monoclinic Cr₂SnGeO₈ [C2/m] by r²SCAN+U => shortest Cr–O bond length 1.86 angstrom, shortest Ge–O bond length 1.87 angstrom, shortest Sn–O bond length 2.03 angstrom
monoclinic Eu₂Cu(SO₄)₂(OH)₄ [P2₁/c] by r²SCAN+U => shortest H–O bond length 0.97 angstrom, shortest S–O bond length 1.45 angstrom, shortest Cu–O bond length 1.93 angstrom, shortest Eu–O bond length 2.40 angstrom